Simulation summary

- orthorhombic InVTiHfC (Pmmm, No. 47): PBEsol density of electronic states g(E) within roughly 0.4 eV on either side of the Fermi level 0.738 states/eV per atom, frequency of the highest optical mode at Γ in the computed cell 685.6 cm^-1
- BaZn2P2 (Fmmm): HSE06 density of electronic states g(E) within roughly 0.4 eV on either side of the Fermi level 0.269 states/eV per atom
- tetragonal Ga3PtCo2 (P4/mmm, No. 123): WC density of electronic states g(E) within roughly 0.4 eV on either side of the Fermi level 0.422 states/eV per atom
- cubic MnCo (Pm-3m, No. 221): r²SCAN density of electronic states g(E) within roughly 0.4 eV on either side of the Fermi level 0.744 states/eV per atom, spin polarization around the Fermi energy 72.14 %, frequency of the highest optical mode at Γ in the computed cell 320.5 cm^-1, maximum spin magnetic moment on a single atom 3.075 μ_B
- monoclinic WMo2Cr3B6 (C2, No. 5): HSE06 density of electronic states g(E) within roughly 0.4 eV on either side of the Fermi level 0.367 states/eV per atom
- MgZrNi2 (Immm): HSE06 density of electronic states g(E) within roughly 0.4 eV on either side of the Fermi level 0.561 states/eV per atom
- orthorhombic NiTiB4 (Cmmm, No. 65): r²SCAN density of electronic states g(E) within roughly 0.4 eV on either side of the Fermi level 0.297 states/eV per atom
- tetragonal Al6NiCo3Ti2 (I4mm, No. 107): PBEsol density of electronic states g(E) within roughly 0.4 eV on either side of the Fermi level 0.638 states/eV per atom
- tetragonal MnCeGe (P4/nmm, No. 129): r²SCAN density of electronic states g(E) within roughly 0.4 eV on either side of the Fermi level 1.772 states/eV per atom, frequency of the highest optical mode at Γ in the computed cell 273.4 cm^-1
- NbV2 (I41/amd): HSE06 density of electronic states g(E) within roughly 0.4 eV on either side of the Fermi level 1.057 states/eV per atom
- Pd8CuAu (Cmmm): r²SCAN density of electronic states g(E) within roughly 0.4 eV on either side of the Fermi level 1.350 states/eV per atom, frequency of the highest optical mode at Γ in the computed cell 212.3 cm^-1, ΔE_mix vs. I4/mmm Pd4Cu and I4/mmm Pd4Au -0.652 meV/atom
- orthorhombic AgCuBa2Ge6 (Amm2, No. 38): PBEsol density of electronic states g(E) within roughly 0.4 eV on either side of the Fermi level 0.260 states/eV per atom, isotropic shear modulus μ (Hill approximation) 39.46 GPa, Young's modulus (Voigt–Reuss–Hill average) 99.06 GPa, frequency of the highest optical mode at Γ in the computed cell 208.6 cm^-1, ΔE_mix vs. I4mm BaCuGe3 and I4mm BaAgGe3 -2.830 meV/atom, polycrystalline Poisson's ratio ν (Hill average) 0.255